Computed values

rocksalt SrS, +1.6% uniaxial strain along [111] / mBEEF / energy relative to the unstrained cell 1.412 meV/atom / uniaxial stress, positive in tension 1.178 GPa
NaLiMgSe2 [I-4m2] / LDA / volume 21.7 Å³ per atom